Task: estimate the r2SCAN+rVV10 result for an O atom (in C2H7OSn; bonded to H and Sn, and to Zn of the surface; donating an H bond to O) of the adsorbed product of the step O-SnMe3* + H2O → O-SnMe2(OH)* + CH4 (earlier: SnMe4 binds at O-H and loses Me as CH4) on hydroxylated wz-ZnO(0001) (5.6 μ-OH nm⁻²) (coverage 0.92 per nm²) (remark: the slab has an unscreened polarization field; the product may have lower forms).
Answer: bond length O-H 1.03 Å, bond length O-Sn 2.02 Å, bond length O-Zn (to the surface) 2.03 Å, hydrogen-bond length from H to its acceptor (donated to O) 1.53 Å and height above the adsorbate-free surface's top heavy atom 0.7 Å

Task: estimate the r2SCAN+rVV10 result for a surface O atom (bonded to H and Zr, and to Hf of the adsorbate; donating an H bond to O; 0.9 Å above the adsorbate-free surface's top heavy atom) beside reacted HfCp2Cl2 (split into C10H10ClHf (on O) and Cl (on Zr)) on hydroxylated monoclinic ZrO2(-111), with 4.5 bridging OH per nm² (coverage 0.75 per nm²) (remark: other products may be lower).
Answer: bond length O-H 0.98 Å, bond length O-Zr 2.26 Å, bond length O-Hf (to the adsorbate) 2.01 Å and hydrogen-bond length from H to its acceptor (donated to O) 1.73 Å

Q: What does r2SCAN+rVV10 give for an O atom (in HI2OTi; bonded to H and Ti, and to Ti of the surface; donating an H bond to O) of the adsorbed product of the step O-TiI3* + H2O → O-TiI2(OH)* + HI (earlier: TiI4 binds at O-H and loses I as HI) on hydroxylated anatase TiO2(001), with 4.7 terminal OH per nm² (coverage 0.78 per nm²) (remark: the real surface's full reconstruction is left out; the product may have lower forms)?
A: The bond length O-H is 0.99 Å, the bond length O-Ti is 1.94 Å, the bond length O-Ti (to the surface) is 2.02 Å, the hydrogen-bond length from H to its acceptor (donated to O) is 1.63 Å and the height above the adsorbate-free surface's top heavy atom is 0.1 Å.

Task: estimate the r2SCAN+rVV10 result for a surface O atom (bonded to H and 2 Al, and to Hf of the adsorbate; donating an H bond to O; 1.2 Å below the adsorbate-free surface's top heavy atom) beside intact adsorbed Hf(NEtMe)4 on a-Al<sub>2</sub>O<sub>3</sub> functionalized with OH at 7.2 groups/nm² (coverage 0.45 per nm²) (remark: one small patch, and a learned potential made the glass; the surface is metastable, as it has a lower form; at best metastable, as a reacted form is lower).
Answer: bond length O-H 1.00 Å, shortest bond length O-Al 1.91 Å, longest bond length O-Al 1.96 Å, bond length O-Hf (to the adsorbate) 2.57 Å and hydrogen-bond length from H to its acceptor (donated to O) 1.67 Å

Task: estimate the r2SCAN+rVV10 result for a surface O atom (bonded to H and Hf, and to Zn of the adsorbate; 0.2 Å above the adsorbate-free surface's top heavy atom) beside the adsorbed product of the step O-ZnEt* + H2O → O-Zn(OH)* + C2H6 (earlier: ZnEt2 binds at O-H and loses Et as C2H6) on hydroxylated (-111) surface of monoclinic HfO<sub>2</sub> with 2.3 terminal and 2.3 bridging OH groups per nm² (coverage 0.76 per nm²) (remark: the product may have lower forms).
Answer: bond length O-H 0.96 Å, bond length O-Hf 2.21 Å and bond length O-Zn (to the adsorbate) 1.86 Å

Q: What does r2SCAN+rVV10 give for a surface O atom (bonded to H and 3 Mg, and to Hf of the adsorbate; donating 2 H bonds to O; 0.4 Å above the adsorbate-free surface's top heavy atom) beside intact adsorbed Hf(NMe2)4 on hydroxylated MgO(111) (13.1 bridging OH/nm²) (coverage 1.09 per nm²)?
A: The bond length O-H is 0.97 Å, the shortest bond length O-Mg is 2.26 Å, the longest bond length O-Mg is 2.33 Å, the bond length O-Hf (to the adsorbate) is 2.37 Å and the shortest hydrogen-bond length from H to its acceptor (donated to O) is 2.10 Å.

Task: estimate the r2SCAN+rVV10 result for an O atom (bonded to 2 H, and to Si of the surface) of intact adsorbed H2O on clean β-Si<sub>3</sub>N<sub>4</sub>(10-10) slab (coverage 0.76 per nm²).
Answer: bond length O-H 0.97 Å, bond length O-Si (to the surface) 1.87 Å and height above the adsorbate-free surface's top heavy atom 2.0 Å

Task: estimate the r2SCAN+rVV10 result for a surface O atom (bonded to H and 2 La, and to Zr of the adsorbate; level with the adsorbate-free surface's top heavy atom) beside the adsorbed product of the step O-H* + O-Zr(NEtMe)3* → (O)2Zr(NEtMe)2* + HNEtMe (earlier: Zr(NEtMe)4 binds at O-H and loses NEtMe as HNEtMe) on hydroxylated hexagonal La2O3(0001), with 10.0 OH per nm² (coverage 0.83 per nm²) (remark: one of several forms of this termination; the surface is metastable, as it has a lower form; the product may have lower forms).
Answer: bond length O-H 0.96 Å, shortest bond length O-La 2.53 Å, longest bond length O-La 2.56 Å and bond length O-Zr (to the adsorbate) 2.26 Å